Calculated properties

LDA gives an anatase TiO2 supercell of 16 formula units with 1 Er and 1 Ta substituting for Ti (lowest arrangement found, stress-free, space group P1, the ideal anatase cell's axes a ≤ b, single domain at 0 K and fixed strain) (remark: the same calculation in r2SCAN+rVV10 missed its lab check; the cell is polar, so this may be a frozen ferroelectric's response) a smallest eigenvalue of the static dielectric tensor of 26.0, a second-largest principal static dielectric constant of 56.9 and a largest principal zero-frequency dielectric constant of 61.6.
LDA predicts that a rutile TiO2 supercell (8 formula units) containing 2 interstitial H plus 2 In substituting for Ti (lowest arrangement found, stress-free, space group Pm, the ideal rutile cell's axes a ≤ b, single domain at 0 K and fixed strain) (remark: the same calculation in r2SCAN+rVV10 missed its lab check; undoped rutile TiO2 comes out much too soft) has a smallest eigenvalue of the static dielectric tensor of 24.7, a second-largest principal static dielectric constant of 48.5 and a largest principal zero-frequency dielectric constant of 112.
LDA predicts that SrTiO3 in the perovskite structure with 2 Na and 2 Ta substituting for Sr and Ti, respectively, per 8 f.u. (one quasi-random cell, stress-free, space group Cm, pseudocubic axes a ≤ b ≤ c, single domain at 0 K and fixed strain) (remark: the same calculation in r2SCAN+rVV10 missed its lab check; a very soft mode makes the permittivity uncertain along one axis; the cell is polar, so this may be a frozen ferroelectric's response; omits the quantum motion that keeps real SrTiO3 non-polar) has a smallest eigenvalue of the static dielectric tensor of 77.1, a second-largest principal static dielectric constant of 102 and a largest principal zero-frequency dielectric constant of 170.
PBEsol predicts that perovskite BaZrO3 with 2 Sc for Zr and 1 O vacancy in 8 formula units (lowest arrangement found, stress-free, space group Amm2, pseudocubic axes a ≤ b ≤ c, single domain at 0 K and fixed strain) (remark: the same calculation in r2SCAN+rVV10 missed its lab check; functionals disagree on whether it's polar; its symmetry isn't settled) has a smallest eigenvalue of the static dielectric tensor of 40.1, a second-largest principal static dielectric constant of 47.0 and a largest principal zero-frequency dielectric constant of 51.9.
PBEsol predicts that perovskite CaTiO3 with 4 Na for Ca and 4 Ta for Ti in 8 formula units (one quasi-random cell, stress-free, space group P1, pseudocubic axes a ≤ b ≤ c, single domain at 0 K and fixed strain) (remark: the same calculation in r2SCAN+rVV10 missed its lab check; the perovskite cell's tilts and polarity may come from its cation order; the cell is polar, so this may be a frozen ferroelectric's response; r2SCAN+rVV10 overestimates undoped CaTiO3's permittivity) has a smallest eigenvalue of the static dielectric tensor of 88.2, a second-largest principal static dielectric constant of 126 and a largest principal zero-frequency dielectric constant of 160.
PBEsol predicts that perovskite SrTiO3 with 4 Ca for Sr and 4 Zr for Ti in 8 formula units (one quasi-random cell, stress-free, space group P1, pseudocubic axes a ≤ b ≤ c, single domain at 0 K and fixed strain) (remark: the same calculation in r2SCAN+rVV10 missed its lab check; the perovskite cell's tilts and polarity may come from its cation order; the cell is polar, so this may be a frozen ferroelectric's response; omits the quantum motion that keeps real SrTiO3 non-polar) has a smallest eigenvalue of the static dielectric tensor of 53.5, a second-largest principal static dielectric constant of 57.3 and a largest principal zero-frequency dielectric constant of 87.7.
PBEsol gives Zr-site-substituted SrZrO3 in the perovskite structure (2 Hf per 8 f.u.) (one quasi-random cell, stress-free, space group P21/m, pseudocubic axes a ≤ b ≤ c, single domain at 0 K and fixed strain) (remark: the same calculation in r2SCAN+rVV10 missed its lab check; its force constants are noisier than usual) a smallest eigenvalue of the static dielectric tensor of 33.4, a second-largest principal static dielectric constant of 36.9 and a largest principal zero-frequency dielectric constant of 37.4.